DFT results

ilmenite-type zinc tin trioxide (0001) surface (R-3, no. 148), 14.0 Å thick by r2SCAN => average distance from each atom to its closest neighbor 1.997 Å, z$_{max}$ − z$_{min}$ of the slab's atomic positions 12.09 Å, minimum interatomic distance 1.890 Å
TaP (I41md), (100) surface, 6.6 Å film by PET-OMAD-S (machine-learned potential) => surface energy σ 2.91 J m-2
wurtzite-stannite Cu2CdGeS4 (Pmn21), Br substituting for S (site 2 of 3), 1 in 16 by r²SCAN+D3(BJ)-ATM => substitution energy E$_{sub}$ 1.12 eV
FeSi (iron monosilicide) (Pm-3m, no. 221) by HSE06 (remark: doubtful: it includes the strain energy of another functional's geometry) => formation enthalpy 0.01 eV/atom [experiment: FeSi (P213): formation enthalpy = -80.6 kJ/mol, or -0.418 eV/atom (298 K)]
Mn₂K₂RbF₇ (I4/mmm, No. 139), Ga-on-Mn substitution (Ga_Mn), substitution level 1/4 by r²SCAN+rVV10 (remark: not the ground state; doubtful: the moment doesn't fit the electron count, so bands are partly filled on this k-mesh) => net spin magnetic moment per cell 15.88 Bohr magnetons, highest spin moment of any atom 4.403 Bohr magnetons
Cr$_{3}$Se$_{4}$ (P-1, no. 2) by r²SCAN+rVV10 => DOS within ~0.4 eV of E$_{F}$ 0.258 states/eV per atom, highest spin moment of any atom 3.333 Bohr magnetons [experiment: Cr3Se4 (C2/m): ordered moment = 4 μB (for Cr, 4.2 K, Cr I site)]
SrCu$_{2}$Si$_{2}$ (I4/mmm, no. 139), Pt$_\text{Cu}$, 1 in every 10 substituted by PBEsol => DOS within ~0.4 eV of E$_{F}$ 0.356 states/eV per atom
Hf$_{2}$Ge (I4/mcm, no. 140), Pd$_\text{Hf}$, 1 in every 16 substituted by PBEsol => DOS within ~0.4 eV of E$_{F}$ 0.558 states/eV per atom
Ti$_{2}$MoGe$_{2}$Si$_{4}$, slab cut parallel to the (001) plane, thickness: approx. 13 Å, indexing: ordered cell, substitution: Sn for outermost Si by HSEsol => calculated E$_{g}$ 0.00 eV
Y2IrSi2 (P4/mbm) by SevenNet-0 (machine-learned potential) => lowest optical phonon frequency at Γ (imaginary shown as negative) 53.15 1/cm
RbSbS$_{2}$ (010) surface (P-1, no. 2), 9.2 Å thick by PBEsol => surface energy σ 0.26 J m-2
Fe3CoNi, (11-20) film, about 7 Å thick, with Al for the outermost Fe by HSE06 => net magnetic moment μ 1.59 μ_B/atom
CoMg2In2 (P4/mmm) by PET-OMat-S (machine-learned potential) => formation enthalpy 0.12 eV/atom
WPd2 (I4/mmm) by PBEsol => bulk modulus 242 GPa
Ca$_{2}$MgO$_{3}$ (001) surface (Immm, no. 71), 4.9 Å thick by rMS-RPBEl => ionization potential (IP) 2.80 eV
Zr$_{2}$TiNb$_{2}$N$_{5}$ (110) surface (I4mm, no. 107), 6.6 Å thick by HSE06 (remark: doubtful: the cell's symmetry or starting geometry may have kept it from a lower structure) => work function φ 2.36 eV